Calculated properties

compound	symmetry	system	method	remark	result
NbMo2O8	P-3m1	on the lattice of CrMo2O8	rev-vdW-DF2	-	theoretical electronic band gap 0.00 eV
tetragonal Zn2CdMg2S5	No. 119	-	WC	-	volume 21.7 Å^3/atom
rhombohedral HfTeHI	No. 160	shear strain of +4.5% between the [1-100] and [0001] directions	r²SCAN+D3(BJ)	doubtful	average electron effective mass 0.53 m₀
trigonal Sn5S6Te4	No. 156	biaxially strained by +0.8% in the (0001) plane	r²SCAN+D3(BJ)	-	lattice constant a 3.861 angstrom; cell parameter along the c axis 31.10 angstrom; volumetric mass density 5.361 g/cc; mean nearest-neighbour distance 2.704 angstrom; distance from tellurium to the closest atom in its first coordination shell 2.885 angstrom; longest Te–neighbour distance in the first coordination sphere 2.894 angstrom
tetragonal LiMgBa6	No. 139	-	PBEsol	-	incompressibility 10 GPa
tetragonal PbPt5P	No. 123	-	PBEsol	-	formation energy -0.25 eV per atom
Ti7Ni6	R-3m	+1.5% biaxial strain in the (0001) plane, other dimensions held	r2SCAN	-	theoretical electronic band gap 0.00 eV
Rb2CsNbO4	I-42m	+3% shear strain between [001] and [100]	PBEsol	-	strain energy per atom 0.854 meV/atom; shear stress τ 0.372 GPa
monoclinic MoW2ZrSe3S5	No. 6	uniaxial strain ε = +0.5% along [100]	optB88-vdW	-	near-Fermi-level density of states (DOS, window half-width ≈ 0.4 eV) 0.299 states/eV per atom
monoclinic C8H7SbTe2	No. 4	ε_biax = -1.5% in the (001) plane, all other strains zero	vdW-DF2	-	theoretical electronic band gap 0.58 eV
trigonal LuY2La3O9	No. 156	-	PBEsol	doubtful	direction-averaged hole mass mh (harmonic mean) 4.161 m₀
rhombohedral Al2Ga2BAs5	No. 160	uniaxial strain ε = -3.6% along [0001]	HSE06	-	lattice constant a 3.926 angstrom; cell parameter along the c axis 46.27 angstrom; volumetric mass density 4.669 g/cc; mean nearest-neighbour distance 2.321 angstrom; distance from arsenic to the closest atom in its first coordination shell 2.033 angstrom; longest As–neighbour distance in the first coordination sphere 2.410 angstrom